SrGe7P10 [P1] | HSE06 | computed band gap 1.32 eV
In2TeS4 [I4/m] | G0W0 with spin-orbit coupling | computed band gap 2.66 eV
orthorhombic La2Ti2O7 [Cmc2_1] | HSE06 | computed band gap 4.39 eV [lab value: La2Ti2O7 (monoclinic perovskite, P21): band gap 3.8 eV]
potassium samarium selenide (KSmSe2) [R-3m] | r²SCAN+rVV10 (remark: 4f levels left out) | computed band gap 2.17 eV